Relaxed structures from a DFT study of the reaction O-Ni(EtCp)* + H2O → O-Ni(OH)* + EtCpH (co-reactant's ligand exchange; following O-H* + Ni(EtCp)2 → O-Ni(EtCp)* + EtCpH; the grafted Ni is bonded to one O and one OH of the surface) on α-cristobalite SiO2(101) with 4.9 single silanols per nm²

They can include metastable forms and reference structures, such as a clean host or a free molecule. Learned potentials proposed many of the starting structures, and made any amorphous part.

A slab (C7H26NiO65Si32, net moment 2 μB), relaxed in r2SCAN+rVV10 with the first 40 atoms held:
131
Lattice="12.8567 0 0 -2.0524 12.6918 0 0 0 27.5" pbc="T T F"
H 7.08 2.814 6
H 3.353 5.987 6
H -0.375 9.16 6
H 8.755 12.333 6
H 1.73 0.184 6.474
H 10.859 3.357 6.474
H 7.132 6.53 6.474
H 3.405 9.703 6.474
O 5.86 1.102 7.332
O 2.133 4.275 7.332
O 11.262 7.448 7.332
O 7.535 10.621 7.332
Si 6.589 2.542 7.355
Si 2.862 5.715 7.355
Si -0.866 8.888 7.355
Si 8.264 12.061 7.355
Si 2.254 0.294 7.843
O 9.266 0.518 7.774
Si 11.383 3.467 7.843
O 5.539 3.691 7.774
Si 7.656 6.64 7.843
O 1.812 6.864 7.774
Si 3.929 9.813 7.843
O 10.942 10.037 7.774
O 0 2.816 7.898
O 9.129 5.989 7.898
O 5.402 9.162 7.898
O 1.675 12.335 7.898
Si 5.232 0.017 8.345
O 2.383 1.84 8.29
Si 1.505 3.19 8.345
O 11.512 5.013 8.29
Si 10.634 6.363 8.345
O 7.785 8.186 8.29
Si 6.907 9.536 8.345
O 4.058 11.358 8.29
O 7.806 2.577 8.414
O 4.078 5.75 8.414
O 0.351 8.923 8.414
O 9.48 12.096 8.414
Si 9.105 1.72 8.848
Si 10.775 11.238 8.849
O 10.408 2.675 8.864
Si 5.377 4.891 8.859
O 6.681 5.845 8.865
Si 1.65 8.071 8.861
O 2.96 9.014 8.862
O -0.776 12.19 8.865
O 5.313 0.642 9.821
O 1.532 3.8 9.843
O 10.659 6.999 9.825
O 6.916 10.164 9.832
O 8.908 1.149 10.345
O 10.521 10.663 10.335
O 5.179 4.333 10.365
O 1.453 7.562 10.385
Si 4.597 0.348 11.232
O 9.191 5.321 11.217
O 1.763 11.629 11.151
O 0.044 2.147 11.251
Si 0.875 3.538 11.291
Si 9.981 6.735 11.258
O 5.506 8.463 11.261
Si 6.265 9.895 11.278
O 3.572 1.571 11.495
O -0.104 4.772 11.645
O 8.959 7.934 11.603
O 5.229 11.082 11.639
Si 9.379 1.357 11.878
Si 5.629 4.5 11.914
Si 1.9 7.78 11.931
Si 11.044 10.842 11.855
O -0.344 10.215 12.001
O 10.839 0.724 12.124
O 7.12 3.929 12.148
O 3.369 7.156 12.17
O 9.5 2.919 12.269
O -1.693 12.405 12.258
O 5.733 0.374 12.391
Si 12.385 1.091 12.374
O 2.025 3.476 12.433
Si 8.67 4.299 12.37
O 5.693 6.054 12.351
O 11.136 6.738 12.39
Si 4.923 7.471 12.412
O 1.998 9.322 12.398
O 7.431 9.93 12.398
Si 1.157 10.722 12.378
Si 3.366 2.608 12.719
Si 5.026 12.243 12.747
O 8.315 0.584 12.815
O 4.605 3.645 12.837
Si -0.382 5.91 12.761
Si 8.745 9.059 12.75
O 10.019 10.05 12.83
O 0.855 6.945 12.853
O 1.252 11.608 13.7
O 8.904 5.006 13.823
H 3.124 0.736 13.873
O -0.269 1.757 13.85
O 5.142 8.194 13.863
O 3.168 1.706 14.068
H 9.807 4.957 14.166
O -0.731 5.213 14.193
H 6.053 8.205 14.189
O 8.416 8.337 14.174
O 4.858 11.578 14.232
H 0.593 1.621 14.258
H 8.719 7.428 14.287
H 4.749 10.619 14.263
H -0.328 4.36 14.382
H 0.813 8.283 14.893
H -1.283 11.749 14.938
H 11.279 9.267 15.144
H 4.51 0.8 15.29
H 3.619 12.462 15.29
Ni 1.611 11.027 15.471
H 9.952 11.337 15.51
C 1.025 8.951 15.715
O 4.858 0.028 15.766
C 11.012 11.312 15.768
H 3.232 8.707 16.002
C -1.376 9.881 16.026
C 2.309 9.184 16.296
C 0.077 9.778 16.363
H -1.695 11.944 16.646
H 10.892 9.449 16.844
C 2.146 10.14 17.334
C 0.781 10.532 17.36
H 2.933 10.553 17.946
H 0.347 11.263 18.025

A slab (C7H24NiO64Si32, net moment 2 μB), relaxed in r2SCAN+rVV10 with the first 40 atoms held:
128
Lattice="12.8567 0 0 -2.0524 12.6918 0 0 0 27.5" pbc="T T F"
H 7.08 2.814 6
H 3.353 5.987 6
H -0.375 9.16 6
H 8.755 12.333 6
H 1.73 0.184 6.474
H 10.859 3.357 6.474
H 7.132 6.53 6.474
H 3.405 9.703 6.474
O 5.86 1.102 7.332
O 2.133 4.275 7.332
O 11.262 7.448 7.332
O 7.535 10.621 7.332
Si 6.589 2.542 7.355
Si 2.862 5.715 7.355
Si -0.866 8.888 7.355
Si 8.264 12.061 7.355
Si 2.254 0.294 7.843
O 9.266 0.518 7.774
Si 11.383 3.467 7.843
O 5.539 3.691 7.774
Si 7.656 6.64 7.843
O 1.812 6.864 7.774
Si 3.929 9.813 7.843
O 10.942 10.037 7.774
O 0 2.816 7.898
O 9.129 5.989 7.898
O 5.402 9.162 7.898
O 1.675 12.335 7.898
Si 5.232 0.017 8.345
O 2.383 1.84 8.29
Si 1.505 3.19 8.345
O 11.512 5.013 8.29
Si 10.634 6.363 8.345
O 7.785 8.186 8.29
Si 6.907 9.536 8.345
O 4.058 11.358 8.29
O 7.806 2.577 8.414
O 4.078 5.75 8.414
O 0.351 8.923 8.414
O 9.48 12.096 8.414
Si 9.105 1.719 8.853
O 10.407 2.675 8.864
Si 5.376 4.889 8.855
O 6.679 5.847 8.865
Si 1.652 8.068 8.858
O 2.957 9.018 8.862
Si 10.78 11.238 8.852
O -0.778 12.196 8.863
O 5.279 0.684 9.804
O 1.517 3.82 9.832
O 10.65 6.999 9.827
O 6.908 10.168 9.832
O 5.177 4.306 10.349
O 10.575 10.664 10.347
O 8.919 1.149 10.357
O 1.47 7.525 10.371
O 1.716 11.693 11.12
Si 4.544 0.416 11.209
O 9.159 5.357 11.239
O 0.007 2.205 11.259
Si 0.841 3.596 11.276
Si 9.96 6.766 11.26
O 5.455 8.519 11.279
Si 6.238 9.937 11.276
O 3.525 1.633 11.501
O -0.138 4.839 11.605
O 8.949 7.984 11.583
O 5.221 11.147 11.614
Si 9.367 1.372 11.898
Si 5.616 4.507 11.895
Si 1.906 7.78 11.914
Si 11.061 10.887 11.878
O -0.325 10.294 12.119
O 10.829 0.764 12.188
O 7.099 3.929 12.159
O 3.364 7.154 12.215
O -1.703 12.458 12.242
O 5.701 0.462 12.346
O 9.475 2.94 12.269
O 5.708 6.075 12.266
O 2.023 9.339 12.295
Si 12.383 1.142 12.393
O 1.989 3.571 12.418
Si 8.644 4.318 12.381
O 11.108 6.781 12.401
Si 4.927 7.477 12.413
O 7.404 9.969 12.402
Si 1.217 10.755 12.373
Si 3.311 2.679 12.721
Si -0.4 5.955 12.75
Si 8.732 9.105 12.734
Si 4.961 12.307 12.712
O 8.297 0.588 12.833
O 4.571 3.696 12.829
O 0.836 6.992 12.849
O 10.002 10.099 12.826
O 1.511 11.572 13.706
O 8.88 5.011 13.84
O -0.215 1.799 13.863
O 5.214 8.119 13.884
H 3.242 0.888 14.047
O 3.015 1.837 14.08
H 0.7 1.746 14.175
H 9.786 4.963 14.175
O -0.73 5.23 14.172
H 6.142 8.105 14.159
O 8.398 8.372 14.154
O 4.594 11.608 14.164
H -0.333 4.368 14.335
H 8.752 7.485 14.285
H 5.195 10.92 14.47
H -0.001 8.846 14.74
Ni 2.631 10.936 15.081
H 2.6 8.075 15.224
H -0.756 11.211 15.207
H 10.809 10.033 15.464
C 2.527 8.955 15.847
C -0.058 9.238 15.761
C -1.077 10.37 15.826
C 1.317 9.623 16.207
H -0.4 8.397 16.377
H 4.661 9.364 16.351
C 3.622 9.645 16.442
H -1.207 10.73 16.848
C 1.684 10.754 16.985
C 3.107 10.768 17.135
H 1.007 11.501 17.371
H 3.68 11.504 17.677

A slab (C7H24NiO64Si32, net moment 2 μB), relaxed in r2SCAN+rVV10 with the first 40 atoms held:
128
Lattice="12.8567 0 0 -2.0524 12.6918 0 0 0 27.5" pbc="T T F"
H 7.08 2.814 6
H 3.353 5.987 6
H -0.375 9.16 6
H 8.755 12.333 6
H 1.73 0.184 6.474
H 10.859 3.357 6.474
H 7.132 6.53 6.474
H 3.405 9.703 6.474
O 5.86 1.102 7.332
O 2.133 4.275 7.332
O 11.262 7.448 7.332
O 7.535 10.621 7.332
Si 6.589 2.542 7.355
Si 2.862 5.715 7.355
Si -0.866 8.888 7.355
Si 8.264 12.061 7.355
Si 2.254 0.294 7.843
O 9.266 0.518 7.774
Si 11.383 3.467 7.843
O 5.539 3.691 7.774
Si 7.656 6.64 7.843
O 1.812 6.864 7.774
Si 3.929 9.813 7.843
O 10.942 10.037 7.774
O 0 2.816 7.898
O 9.129 5.989 7.898
O 5.402 9.162 7.898
O 1.675 12.335 7.898
Si 5.232 0.017 8.345
O 2.383 1.84 8.29
Si 1.505 3.19 8.345
O 11.512 5.013 8.29
Si 10.634 6.363 8.345
O 7.785 8.186 8.29
Si 6.907 9.536 8.345
O 4.058 11.358 8.29
O 7.806 2.577 8.414
O 4.078 5.75 8.414
O 0.351 8.923 8.414
O 9.48 12.096 8.414
Si 9.105 1.719 8.854
O 10.407 2.675 8.864
Si 5.376 4.89 8.855
O 6.679 5.847 8.865
Si 1.652 8.068 8.859
O 2.958 9.017 8.862
Si 10.779 11.238 8.852
O -0.778 12.195 8.863
O 5.283 0.691 9.801
O 1.517 3.816 9.834
O 10.649 6.997 9.828
O 6.913 10.169 9.83
O 10.565 10.662 10.345
O 8.919 1.148 10.358
O 5.177 4.313 10.353
O 1.471 7.532 10.375
O 1.728 11.686 11.096
Si 4.55 0.413 11.204
O 9.161 5.353 11.242
O 0.002 2.205 11.264
Si 0.841 3.593 11.278
Si 9.961 6.763 11.262
O 5.47 8.51 11.275
Si 6.246 9.932 11.274
O 3.525 1.623 11.503
O -0.132 4.84 11.606
O 8.952 7.982 11.587
O 5.221 11.136 11.611
Si 9.363 1.365 11.901
Si 5.615 4.507 11.9
Si 1.907 7.784 11.919
Si 11.058 10.882 11.873
O -0.323 10.292 12.095
O 10.827 0.76 12.192
O 7.098 3.93 12.162
O 3.368 7.161 12.214
O -1.704 12.453 12.236
O 5.706 0.456 12.342
O 9.47 2.932 12.274
O 5.704 6.072 12.286
O 2.027 9.343 12.304
Si 1.216 10.757 12.349
Si 12.38 1.137 12.394
O 1.989 3.563 12.419
Si 8.644 4.315 12.383
O 11.11 6.778 12.401
Si 4.93 7.48 12.414
O 7.411 9.971 12.399
Si 3.312 2.671 12.721
Si 8.737 9.104 12.737
Si 4.959 12.292 12.712
O 8.294 0.576 12.833
O 4.571 3.688 12.83
Si -0.396 5.956 12.751
O 10.011 10.093 12.831
O 0.837 6.995 12.852
O 1.499 11.599 13.671
O 8.882 5.007 13.843
O -0.213 1.785 13.868
O 5.216 8.142 13.88
H 3.239 0.876 14.033
O 3.018 1.827 14.081
H 0.704 1.732 14.174
H 9.789 4.963 14.175
O -0.728 5.229 14.173
H 6.142 8.123 14.161
O 8.39 8.37 14.154
O 4.585 11.577 14.154
H -0.324 4.37 14.337
H 8.747 7.485 14.289
H 5.12 10.811 14.393
H -0.709 11.329 14.903
Ni 2.559 10.976 15.084
H 0.733 8.852 15.708
H 3.368 8.329 15.758
H -1.358 10.047 15.929
C -1.088 11.104 15.901
H 10.856 11.68 16.061
C 2.886 9.196 16.184
C 1.485 9.472 16.173
C 3.538 10.283 16.823
C 1.264 10.733 16.787
H 4.601 10.384 16.986
C -0.041 11.446 16.957
H 0.15 12.524 16.955
C 2.546 11.242 17.173
H 2.722 12.194 17.651
H -0.435 11.216 17.954

A slab (C7H24NiO64Si32, net moment 2 μB), relaxed in r2SCAN+rVV10 with the first 40 atoms held:
128
Lattice="12.8567 0 0 -2.0524 12.6918 0 0 0 27.5" pbc="T T F"
H 7.08 2.814 6
H 3.353 5.987 6
H -0.375 9.16 6
H 8.755 12.333 6
H 1.73 0.184 6.474
H 10.859 3.357 6.474
H 7.132 6.53 6.474
H 3.405 9.703 6.474
O 5.86 1.102 7.332
O 2.133 4.275 7.332
O 11.262 7.448 7.332
O 7.535 10.621 7.332
Si 6.589 2.542 7.355
Si 2.862 5.715 7.355
Si -0.866 8.888 7.355
Si 8.264 12.061 7.355
Si 2.254 0.294 7.843
O 9.266 0.518 7.774
Si 11.383 3.467 7.843
O 5.539 3.691 7.774
Si 7.656 6.64 7.843
O 1.812 6.864 7.774
Si 3.929 9.813 7.843
O 10.942 10.037 7.774
O 0 2.816 7.898
O 9.129 5.989 7.898
O 5.402 9.162 7.898
O 1.675 12.335 7.898
Si 5.232 0.017 8.345
O 2.383 1.84 8.29
Si 1.505 3.19 8.345
O 11.512 5.013 8.29
Si 10.634 6.363 8.345
O 7.785 8.186 8.29
Si 6.907 9.536 8.345
O 4.058 11.358 8.29
O 7.806 2.577 8.414
O 4.078 5.75 8.414
O 0.351 8.923 8.414
O 9.48 12.096 8.414
Si 10.775 11.238 8.85
Si 9.106 1.72 8.854
O 10.408 2.676 8.863
Si 5.377 4.892 8.857
O 6.68 5.846 8.864
Si 1.65 8.068 8.855
O 2.956 9.017 8.864
O -0.776 12.189 8.865
O 5.287 0.645 9.827
O 1.525 3.818 9.831
O 10.664 7.001 9.825
O 6.921 10.166 9.829
O 10.527 10.664 10.337
O 8.928 1.156 10.356
O 5.177 4.334 10.362
O 1.452 7.523 10.365
O 0.073 2.141 11.246
O 9.19 5.325 11.211
O 1.738 11.666 11.186
Si 4.6 0.375 11.259
Si 0.864 3.555 11.274
Si 9.977 6.739 11.253
O 5.475 8.495 11.257
Si 6.255 9.919 11.273
O 3.586 1.599 11.559
O -0.149 4.768 11.618
O 8.952 7.938 11.588
O 5.238 11.12 11.617
Si 9.381 1.365 11.898
Si 5.633 4.522 11.907
Si 1.903 7.743 11.906
Si 11.038 10.842 11.861
O -0.349 10.212 12.017
O 7.117 3.936 12.144
O 10.851 0.757 12.164
O 3.371 7.126 12.164
O 9.496 2.932 12.283
O 5.725 6.083 12.317
O 2.006 9.295 12.332
O -1.698 12.401 12.271
O 5.733 0.372 12.412
Si 12.406 1.103 12.386
O 2.021 3.557 12.405
Si 8.664 4.309 12.368
O 11.127 6.745 12.393
Si 4.921 7.479 12.398
O 7.421 9.927 12.396
Si 1.165 10.689 12.358
Si 3.346 2.681 12.738
Si -0.396 5.901 12.747
Si 8.735 9.055 12.742
O 8.314 0.594 12.828
O 4.597 3.705 12.844
O 0.852 6.925 12.838
O 10.012 10.044 12.831
Si 5.028 12.24 12.778
O 1.301 11.475 13.749
O -0.195 1.782 13.849
O 8.891 5.037 13.815
O 5.126 8.184 13.861
H 3.274 0.947 14.126
O 3.025 1.885 14.123
H 0.722 1.747 14.159
H 9.79 4.982 14.165
O -0.721 5.198 14.182
H 8.671 7.386 14.231
H 6.04 8.22 14.175
O 8.417 8.315 14.16
H 4.767 10.572 14.224
O 4.892 11.527 14.227
H -0.367 4.314 14.33
H 1.163 7.834 15.08
H -1.329 8.716 15.097
Ni 1.527 10.658 15.334
H -1.579 11.22 15.329
C 1.279 8.609 15.823
H 9.805 10.352 15.77
H 3.495 8.737 16.061
C -1.238 9.212 16.068
C 10.843 10.525 16.051
C 2.514 9.092 16.341
C 0.213 9.367 16.392
H 11.168 8.528 16.798
H 10.85 11.005 17.031
C 2.223 10.158 17.234
C 0.808 10.33 17.266
H 2.946 10.753 17.771
H 0.28 11.081 17.834

A slab (H16NiO65Si32), relaxed in r2SCAN+rVV10 with the first 40 atoms held:
114
Lattice="12.8567 0 0 -2.0524 12.6918 0 0 0 27.5" pbc="T T F"
H 7.08 2.814 6
H 3.353 5.987 6
H -0.375 9.16 6
H 8.755 12.333 6
H 1.73 0.184 6.474
H 10.859 3.357 6.474
H 7.132 6.53 6.474
H 3.405 9.703 6.474
O 5.86 1.102 7.332
O 2.133 4.275 7.332
O 11.262 7.448 7.332
O 7.535 10.621 7.332
Si 6.589 2.542 7.355
Si 2.862 5.715 7.355
Si -0.866 8.888 7.355
Si 8.264 12.061 7.355
Si 2.254 0.294 7.843
O 9.266 0.518 7.774
Si 11.383 3.467 7.843
O 5.539 3.691 7.774
Si 7.656 6.64 7.843
O 1.812 6.864 7.774
Si 3.929 9.813 7.843
O 10.942 10.037 7.774
O 0 2.816 7.898
O 9.129 5.989 7.898
O 5.402 9.162 7.898
O 1.675 12.335 7.898
Si 5.232 0.017 8.345
O 2.383 1.84 8.29
Si 1.505 3.19 8.345
O 11.512 5.013 8.29
Si 10.634 6.363 8.345
O 7.785 8.186 8.29
Si 6.907 9.536 8.345
O 4.058 11.358 8.29
O 7.806 2.577 8.414
O 4.078 5.75 8.414
O 0.351 8.923 8.414
O 9.48 12.096 8.414
Si 9.112 1.726 8.835
O 10.409 2.681 8.863
Si 5.375 4.894 8.863
O 6.681 5.844 8.862
Si 1.643 8.061 8.852
O 2.952 9.013 8.865
Si 10.776 11.238 8.85
O -0.774 12.189 8.863
O 1.541 3.835 9.82
O 10.643 7.017 9.819
O 6.954 10.122 9.848
O 5.309 0.587 9.871
O 8.946 1.146 10.33
O 1.383 7.467 10.328
O 10.525 10.685 10.342
O 5.173 4.351 10.373
O 0.086 2.149 11.2
O 9.134 5.406 11.229
O 1.705 11.599 11.167
Si 4.569 0.29 11.273
Si 0.875 3.563 11.258
Si 9.975 6.79 11.267
O 5.456 8.485 11.288
Si 6.3 9.859 11.293
O 3.624 1.54 11.627
O -0.152 4.751 11.611
O 8.994 8.018 11.628
O 5.339 11.139 11.592
Si 9.439 1.442 11.838
Si 5.633 4.538 11.921
Si 1.875 7.657 11.858
Si 11.036 10.883 11.865
O 3.349 7.029 12.009
O -0.382 10.191 12.026
O 10.874 0.787 12.148
O 7.114 3.928 12.125
O 9.541 3.005 12.182
O -1.648 12.446 12.242
O 1.982 9.214 12.252
Si 12.437 1.133 12.362
O 2.042 3.536 12.375
Si 8.652 4.348 12.361
O 5.712 6.09 12.364
O 11.142 6.741 12.38
Si 4.851 7.464 12.417
Si 1.143 10.601 12.353
O 5.674 0.165 12.525
O 7.406 9.889 12.467
Si 5.15 12.279 12.692
O 8.318 0.719 12.765
Si 3.355 2.672 12.76
O 4.612 3.683 12.848
Si -0.409 5.872 12.756
O 0.863 6.866 12.842
Si 8.785 9.1 12.821
O 9.983 10.177 12.856
O -0.19 1.838 13.814
O 8.834 4.979 13.842
O 1.333 11.343 13.765
O 4.98 8.149 13.865
Ni 3.11 11.342 14.12
H 3.171 0.966 14.202
H 0.708 1.791 14.171
O 3.011 1.919 14.162
O -0.764 5.149 14.167
H 9.735 5.099 14.169
O 5.018 11.638 14.224
H -0.455 4.246 14.298
O 8.718 8.427 14.283
H 4.257 8.688 14.284
H 8.15 7.664 14.419
H 5.529 10.859 14.483
O 3.256 9.824 15.049
H 2.371 9.476 15.209

A slab (H16NiO65Si32), relaxed in r2SCAN+rVV10 with the first 40 atoms held:
114
Lattice="12.8567 0 0 -2.0524 12.6918 0 0 0 27.5" pbc="T T F"
H 7.08 2.814 6
H 3.353 5.987 6
H -0.375 9.16 6
H 8.755 12.333 6
H 1.73 0.184 6.474
H 10.859 3.357 6.474
H 7.132 6.53 6.474
H 3.405 9.703 6.474
O 5.86 1.102 7.332
O 2.133 4.275 7.332
O 11.262 7.448 7.332
O 7.535 10.621 7.332
Si 6.589 2.542 7.355
Si 2.862 5.715 7.355
Si -0.866 8.888 7.355
Si 8.264 12.061 7.355
Si 2.254 0.294 7.843
O 9.266 0.518 7.774
Si 11.383 3.467 7.843
O 5.539 3.691 7.774
Si 7.656 6.64 7.843
O 1.812 6.864 7.774
Si 3.929 9.813 7.843
O 10.942 10.037 7.774
O 0 2.816 7.898
O 9.129 5.989 7.898
O 5.402 9.162 7.898
O 1.675 12.335 7.898
Si 5.232 0.017 8.345
O 2.383 1.84 8.29
Si 1.505 3.19 8.345
O 11.512 5.013 8.29
Si 10.634 6.363 8.345
O 7.785 8.186 8.29
Si 6.907 9.536 8.345
O 4.058 11.358 8.29
O 7.806 2.577 8.414
O 4.078 5.75 8.414
O 0.351 8.923 8.414
O 9.48 12.096 8.414
Si 9.111 1.725 8.838
O 10.408 2.681 8.864
Si 5.375 4.891 8.859
O 6.679 5.845 8.864
Si 1.649 8.066 8.864
O 2.956 9.017 8.861
Si 10.772 11.236 8.852
O -0.776 12.187 8.864
O 1.517 3.821 9.827
O 10.657 7.01 9.82
O 6.931 10.156 9.835
O 5.31 0.606 9.858
O 8.937 1.148 10.333
O 10.49 10.671 10.336
O 5.176 4.311 10.355
O 1.456 7.532 10.376
O 1.68 11.608 11.106
Si 4.528 0.307 11.235
O 0.041 2.162 11.239
O 9.132 5.381 11.203
Si 9.963 6.771 11.249
Si 0.849 3.569 11.27
O 5.464 8.485 11.251
Si 6.269 9.885 11.273
O 3.574 1.557 11.563
O -0.154 4.784 11.615
O 8.963 7.992 11.581
O 5.275 11.123 11.612
Si 9.399 1.422 11.855
Si 5.618 4.499 11.906
Si 1.881 7.756 11.931
Si 10.996 10.86 11.862
O -0.409 10.2 12.002
O 7.109 3.927 12.148
O 10.832 0.774 12.179
O 9.516 2.985 12.211
O 3.359 7.163 12.186
O -1.714 12.424 12.241
O 5.69 6.061 12.304
Si 12.396 1.123 12.387
O 2.021 3.546 12.383
Si 8.651 4.342 12.355
O 11.108 6.751 12.388
Si 4.917 7.474 12.414
O 1.944 9.309 12.353
O 7.398 9.928 12.425
Si 1.091 10.693 12.351
O 5.62 0.191 12.496
Si 3.323 2.651 12.741
Si 5.081 12.266 12.713
O 8.262 0.699 12.761
O 4.595 3.651 12.832
Si -0.416 5.909 12.754
O 0.837 6.92 12.846
Si 8.729 9.071 12.767
O 9.968 10.099 12.854
O 1.174 11.594 13.677
O -0.212 1.797 13.847
O 8.897 5.025 13.814
O 5.193 8.173 13.854
H 3.071 0.883 14.087
O 2.99 1.855 14.115
H 0.689 1.738 14.194
H 9.801 4.967 14.155
O -0.786 5.191 14.167
H 6.085 8.079 14.215
O 8.397 8.315 14.167
Ni 2.939 11.672 14.155
O 4.905 11.676 14.249
H 8.759 7.432 14.305
H -0.368 4.349 14.374
H 5.138 10.768 14.49
O 2.855 10.583 15.524
H 1.944 10.289 15.632

A slab (H16NiO65Si32, net moment 2 μB), relaxed in r2SCAN+rVV10 with the first 40 atoms held:
114
Lattice="12.8567 0 0 -2.0524 12.6918 0 0 0 27.5" pbc="T T F"
H 7.08 2.814 6
H 3.353 5.987 6
H -0.375 9.16 6
H 8.755 12.333 6
H 1.73 0.184 6.474
H 10.859 3.357 6.474
H 7.132 6.53 6.474
H 3.405 9.703 6.474
O 5.86 1.102 7.332
O 2.133 4.275 7.332
O 11.262 7.448 7.332
O 7.535 10.621 7.332
Si 6.589 2.542 7.355
Si 2.862 5.715 7.355
Si -0.866 8.888 7.355
Si 8.264 12.061 7.355
Si 2.254 0.294 7.843
O 9.266 0.518 7.774
Si 11.383 3.467 7.843
O 5.539 3.691 7.774
Si 7.656 6.64 7.843
O 1.812 6.864 7.774
Si 3.929 9.813 7.843
O 10.942 10.037 7.774
O 0 2.816 7.898
O 9.129 5.989 7.898
O 5.402 9.162 7.898
O 1.675 12.335 7.898
Si 5.232 0.017 8.345
O 2.383 1.84 8.29
Si 1.505 3.19 8.345
O 11.512 5.013 8.29
Si 10.634 6.363 8.345
O 7.785 8.186 8.29
Si 6.907 9.536 8.345
O 4.058 11.358 8.29
O 7.806 2.577 8.414
O 4.078 5.75 8.414
O 0.351 8.923 8.414
O 9.48 12.096 8.414
Si 9.107 1.721 8.849
O 10.408 2.676 8.865
Si 5.377 4.891 8.855
O 6.679 5.848 8.863
Si 1.648 8.064 8.854
O 2.954 9.017 8.864
Si 10.781 11.238 8.855
O -0.775 12.196 8.863
O 5.259 0.658 9.821
O 1.533 3.836 9.822
O 10.656 7.009 9.821
O 6.903 10.167 9.834
O 1.433 7.491 10.347
O 8.926 1.15 10.352
O 5.193 4.311 10.352
O 10.594 10.669 10.355
O 0.084 2.172 11.235
O 9.17 5.37 11.23
O 1.749 11.682 11.242
Si 4.569 0.408 11.251
Si 0.863 3.593 11.264
Si 9.976 6.776 11.259
O 5.469 8.526 11.303
Si 6.26 9.936 11.294
O 3.554 1.622 11.57
O -0.159 4.796 11.598
O 8.974 7.995 11.593
O 5.254 11.157 11.649
Si 9.421 1.39 11.875
Si 5.657 4.52 11.892
Si 1.918 7.699 11.88
Si 11.085 10.874 11.889
O 10.88 0.767 12.139
O 7.134 3.918 12.145
O 3.385 7.061 12.086
O -0.306 10.26 12.129
O 9.53 2.956 12.237
O 5.765 6.085 12.265
O 2.053 9.257 12.265
O -1.656 12.444 12.262
O 5.742 0.458 12.372
Si 12.431 1.133 12.376
O 2.02 3.607 12.397
Si 8.676 4.322 12.369
O 11.133 6.775 12.39
Si 4.915 7.454 12.397
O 7.434 9.974 12.407
Si 1.241 10.655 12.412
Si 3.336 2.727 12.736
Si -0.398 5.918 12.744
Si 5.033 12.34 12.723
O 8.363 0.618 12.835
O 4.61 3.719 12.834
O 0.868 6.917 12.836
Si 8.756 9.105 12.755
O 10.025 10.104 12.84
O -0.201 1.819 13.839
O 8.911 4.998 13.833
O 1.525 11.326 13.84
O 5.032 8.082 13.885
O 3.002 1.962 14.136
H 3.297 1.045 14.208
H 0.703 1.778 14.179
H 9.819 4.963 14.165
O -0.753 5.191 14.159
O 8.43 8.38 14.173
O 4.685 11.722 14.212
H -0.371 4.321 14.32
H 8.763 7.487 14.308
H 5.908 8.153 14.279
H 5.34 11.328 14.801
Ni 2.899 11.04 14.979
O 3.925 10.494 16.311
H 3.504 10.044 17.049

A slab (H16NiO65Si32, net moment 2 μB), relaxed in r2SCAN+rVV10 with the first 40 atoms held:
114
Lattice="12.8567 0 0 -2.0524 12.6918 0 0 0 27.5" pbc="T T F"
H 7.08 2.814 6
H 3.353 5.987 6
H -0.375 9.16 6
H 8.755 12.333 6
H 1.73 0.184 6.474
H 10.859 3.357 6.474
H 7.132 6.53 6.474
H 3.405 9.703 6.474
O 5.86 1.102 7.332
O 2.133 4.275 7.332
O 11.262 7.448 7.332
O 7.535 10.621 7.332
Si 6.589 2.542 7.355
Si 2.862 5.715 7.355
Si -0.866 8.888 7.355
Si 8.264 12.061 7.355
Si 2.254 0.294 7.843
O 9.266 0.518 7.774
Si 11.383 3.467 7.843
O 5.539 3.691 7.774
Si 7.656 6.64 7.843
O 1.812 6.864 7.774
Si 3.929 9.813 7.843
O 10.942 10.037 7.774
O 0 2.816 7.898
O 9.129 5.989 7.898
O 5.402 9.162 7.898
O 1.675 12.335 7.898
Si 5.232 0.017 8.345
O 2.383 1.84 8.29
Si 1.505 3.19 8.345
O 11.512 5.013 8.29
Si 10.634 6.363 8.345
O 7.785 8.186 8.29
Si 6.907 9.536 8.345
O 4.058 11.358 8.29
O 7.806 2.577 8.414
O 4.078 5.75 8.414
O 0.351 8.923 8.414
O 9.48 12.096 8.414
Si 9.107 1.721 8.847
O 10.408 2.676 8.864
Si 5.375 4.89 8.852
O 6.678 5.845 8.864
Si 1.652 8.065 8.855
O 2.952 9.023 8.863
Si 10.78 11.239 8.852
O -0.774 12.194 8.863
O 5.274 0.66 9.823
O 1.538 3.842 9.819
O 10.629 7.002 9.828
O 6.91 10.164 9.832
O 8.93 1.138 10.346
O 5.165 4.288 10.336
O 1.472 7.493 10.356
O 10.584 10.677 10.353
Si 4.574 0.411 11.247
O 0.071 2.198 11.227
O 1.744 11.689 11.211
Si 0.865 3.61 11.26
O 9.166 5.4 11.302
Si 9.976 6.803 11.291
O 5.467 8.529 11.315
Si 6.271 9.928 11.29
O 3.562 1.62 11.575
O -0.141 4.823 11.595
O 8.991 8.035 11.634
O 5.255 11.154 11.624
Si 9.43 1.396 11.864
Si 5.658 4.498 11.865
Si 1.946 7.707 11.892
Si 11.082 10.9 11.879
O 10.886 0.767 12.138
O 7.125 3.863 12.078
O -0.312 10.265 12.102
O 9.536 2.961 12.213
O 5.784 6.064 12.211
O 3.41 7.089 12.157
O -1.632 12.472 12.235
O 2.061 9.277 12.263
O 5.733 0.428 12.392
Si 12.435 1.149 12.366
O 2.022 3.608 12.392
Si 8.647 4.305 12.384
O 11.16 6.799 12.392
Si 4.968 7.44 12.423
O 7.435 9.994 12.405
Si 1.227 10.664 12.372
Si 3.338 2.732 12.735
Si 5.048 12.336 12.694
O 8.365 0.622 12.823
O 4.612 3.72 12.831
Si -0.38 5.936 12.753
O 0.887 6.941 12.845
Si 8.773 9.154 12.796
O 10.034 10.161 12.855
O -0.198 1.831 13.83
O 1.519 11.351 13.804
O 8.748 4.888 13.889
O 5.338 7.968 13.898
O 3.002 1.967 14.136
H 3.284 1.045 14.199
H 0.709 1.806 14.165
O -0.689 5.206 14.17
H 9.612 5.161 14.217
O 4.754 11.667 14.197
H -0.432 4.282 14.263
O 8.59 8.501 14.261
H 7.745 8.064 14.422
H 4.756 8.528 14.473
H 5.462 11.159 14.616
Ni 2.97 10.841 14.734
O 3.898 9.497 15.492
H 3.392 8.909 16.061
